Computed values

CoGeP [F-43m] by DFT-r2SCAN → mass density 6.56 g/cm³, decomposition energy (negative if stable) 265 meV per atom, atomisation energy per atom 4.07 eV/atom, Fermi-level density of states 0.38 per eV per atom
MoSeCl3 [C2/c] by DFT-PBE → mass density 3.24 g/cm³, decomposition energy (negative if stable) -11 meV per atom, atomisation energy per atom 3.45 eV/atom
Cr2O5P [C2/c] by r2SCAN+U → mass density 3.99 g/cm³, decomposition energy (negative if stable) 40 meV per atom
Mn6SmGe6 [P6/mmm] by DFT-r2SCAN (remark: 4f moments left out) → maximum local magnetic moment 2.48 μ_B, saturation magnetization 0.00 T, absolute DOS spin polarization at E_F 0.0 %, E(lowest non-FM order) − E(FM) -16 meV per magnetic atom
Mn3Ba2As4 [Imm2] by DFT-r2SCAN → volume per atom 24.4 Å^3/atom
LaZrSn [I4/mmm] by DFT-PBE → mass density 6.67 g/cm³, decomposition energy (negative if stable) 18 meV per atom, atomisation energy per atom 5.09 eV/atom, Fermi-level density of states 1.10 per eV per atom
Gd4O5Se [P-3m1] by DFT-PBE → formation energy from the elements -3.22 eV/atom
MnLuRb2O4 [P-1] by r2SCAN+U+rVV10 → maximum local magnetic moment 3.40 μ_B, saturation magnetization 0.00 T, E(lowest non-FM order) − E(FM) -9 meV per magnetic atom
PbMn2O6C [R3] by DFT-HSE06 → HSE06 band gap 1.75 eV
Ni17Th2 [R-3m] by DFT-r2SCAN → formation energy from the elements -0.21 eV/atom
rubidium fluorosilicate (Rb2SiF6) [Fm-3m] by r2SCAN+rVV10 → mass density 3.64 g/cm³, decomposition energy (negative if stable) -83 meV per atom, atomisation energy per atom 4.77 eV/atom; vs measured: density = 3.332 g/cm³
Te4O11F2 [C2/c] by DFT-r2SCAN → modulus of rigidity 93 GPa, elastic modulus 225 GPa
Sr3GaP3 [Cmce] by r2SCAN+rVV10 → mass density 3.82 g/cm³, decomposition energy (negative if stable) -47 meV per atom, atomisation energy per atom 3.98 eV/atom
Be3As2 [P42/nmc] by r2SCAN+rVV10 → formation energy from the elements -0.17 eV/atom
tetragonal Mn2PtGa [I-4m2] by DFT-r2SCAN → mass density 10.72 g/cm³, decomposition energy (negative if stable) 16 meV per atom, atomisation energy per atom 4.26 eV/atom, Fermi-level density of states 0.46 per eV per atom
MgBa3Te4 [I-43m] by DFT-PBE → formation energy from the elements -1.48 eV/atom
CsCaInSe3 [Cmcm] by DFT-PBE → net magnetization 0.00 μB/atom
Mg3TeSeS [P2_1] by DFT-HSE06 → calculated minimum vertical gap between the valence and conduction bands 3.60 eV
LaPd2Ga3 [P6/mmm] by DFT-r2SCAN → formation energy from the elements -0.80 eV/atom
NiMnI2 [R3m] by r2SCAN+rVV10 → formation energy from the elements -0.19 eV/atom
ScLiTe2 [P-3m1] by r2SCAN+rVV10 → mass density 4.97 g/cm³, decomposition energy (negative if stable) -53 meV per atom
NeCoF3 [I4/mcm] by r2SCAN+U → volume per atom 11.3 Å^3/atom
Os2Ru4Nd3P6 [I-4m2] by DFT-r2SCAN (remark: 4f moments left out) → net magnetization 0.00 μB/atom
Ni4CuAl3 [Im-3m] by DFT-PBE → bulk modulus K 163 GPa
Sr2H3Br [P-3m1] by the Wannier-Mott model (on r2SCAN's masses and permittivity) → calculated exciton binding energy included in the optical gap 0.20 eV
Ir2VLi [Fm-3m] by DFT-r2SCAN → bulk modulus K 246 GPa
Na2PdO2 [C2/m] by r2SCAN+rVV10 → calculated minimum vertical gap between the valence and conduction bands 2.09 eV
strontium nickel molybdate (Sr2NiMoO6) [I4/m] by DFT-r2SCAN → mass density 5.84 g/cm³, decomposition energy (negative if stable) -27 meV per atom
arsenic(III) sulfide (As2S3) [P6_3cm] by vdW-DF-cx → mass density 3.42 g/cm³, decomposition energy (negative if stable) 26 meV per atom; vs measured: As2S3 (orpiment, P21/c): density = 3.49 g/cm³ (specific gravity)
Pb2TeO6 [P312] by DFT-r2SCAN → formation energy from the elements -1.13 eV/atom
TiRb2Sb2S6 [R-3] by DFT-r2SCAN → electronic contribution to the dielectric constant from r2SCAN 7.80
AlKSi3O8 [P3], compare: structure by PBE against the same structure → GGA-PBE energy difference, this structure minus the lower one in the trial report 20 meV per atom